Calculated properties

unsaturated bond on a Ge atom bonded to three O atoms, close to the interface of GeO₂ on Ge(001), 3.7 Å into the amorphous GeO2 from interface 2, total charge 0, reaction: Ge• + H2 → Ge-H + H | r2SCAN (remark: one path at one site in one model; not checked against measurements) | initial-state energy relative to the isolated neutral dangling bond and gas-phase H₂ -0.05 eV | ETS − E(DB⁰) − E(H₂, gas) 1.16 eV | ΔEFS vs. DB⁰ + H₂(g) 1.04 eV | asymptotic reaction energy (separated reactants to separated products) 1.14 eV